First-principles data

Crystal, Method, Remark, "Electronic energy change of the reaction, ΔE [eV]", ΔG at 200 °C with each gas at 1 bar [eV], ΔG at 300 °C with each gas at 1 bar [eV], ΔG at 400 °C with each gas at 1 bar [eV]
reaction MoI4(g) + 1/2 Si2H6(g) → Mo(s) + SiI4(g) + 3/2 H2(g), rev-vdW-DF2, "this method missed its lab check, putting depositions too far uphill", -1.78, -2.13, -2.20, -2.26
reaction Rh(C2H4)2Cp(g) + 5 (CH3)2NNH2(g) → Rh(s) + 5 CH3NCH2(g) + 2 C2H4(g) + 5 HCN(g) + 15/2 H2(g), RPBE//rev-vdW-DF2, "this method missed its lab check, putting depositions too far uphill", 6.53, -5.33, -7.31, -9.31